Simulation summary

compound & space group & system & method & remark & result \\
\hline
Sc₂S & P-3m1 & lattice parameters set to Sc₂Se values & revTPSS & - & mean density of states in a window of roughly ±0.2 eV centred on E_F 1.123 states/eV per atom; Fermi velocity averaged over the Fermi surface 2.145 10⁵ m/s \\
SnNI & P4/nmm & lattice parameters set to CeNI values & HSE06+D3(BJ) & - & mean density of states in a window of roughly ±0.2 eV centred on E_F 0.306 states/eV per atom \\
LiAg2Si & Fm-3m & - & AM05 & - & mean density of states in a window of roughly ±0.2 eV centred on E_F 0.236 states/eV per atom; Fermi velocity averaged over the Fermi surface 11.18 10⁵ m/s \\
La₂GaAl₂Ge & P-6m2 & - & HSEsol+SOC & - & mean density of states in a window of roughly ±0.2 eV centred on E_F 0.371 states/eV per atom \\
InGe2 & C2/m & - & HISS & doubtful & mean density of states in a window of roughly ±0.2 eV centred on E_F 0.380 states/eV per atom; Fermi velocity averaged over the Fermi surface 13.31 10⁵ m/s \\
YZr₂Rh₃ & P4/mmm & - & DFT (LDA) & - & mean density of states in a window of roughly ±0.2 eV centred on E_F 0.786 states/eV per atom \\
Ta2CrIr & P4/mmm & -1.2% biaxial strain in the (001) plane & DFT-PBEsol & - & mean density of states in a window of roughly ±0.2 eV centred on E_F 0.660 states/eV per atom; Fermi velocity averaged over the Fermi surface 3.792 10⁵ m/s; energy relative to the unstrained structure 2.452 meV per atom; average in-plane normal stress (+ tensile, − compressive) -2.284 GPa \\
Hf2S & P63/mmc & - & rSCAN & doubtful & mean density of states in a window of roughly ±0.2 eV centred on E_F 0.424 states/eV per atom \\
Mg₂La₃Ag & P4/mmm & - & optB88-vdW & - & mean density of states in a window of roughly ±0.2 eV centred on E_F 1.045 states/eV per atom \\
CaCuPtSi₂ & I-4m2 & - & DFT-PBEsol & - & mean density of states in a window of roughly ±0.2 eV centred on E_F 0.448 states/eV per atom; G_H 51.91 GPa; VRH Young's modulus 135.9 GPa; second-order elastic constant C11 187.2 GPa; second-order elastic constant C12 58.80 GPa; second-order elastic constant C13 95.20 GPa \\
Ti2Ni3Al & P4/mmm & - & PBEsol+SOC & - & mean density of states in a window of roughly ±0.2 eV centred on E_F 1.076 states/eV per atom \\
alpha-Sn & - & uniaxial strain ε = -2% along [110] & DFT-r2SCAN & - & mean density of states in a window of roughly ±0.2 eV centred on E_F 0.033 states/eV per atom; energy relative to the unstrained structure 2.995 meV per atom; applied uniaxial stress (σ > 0 for tension) -1.325 GPa \\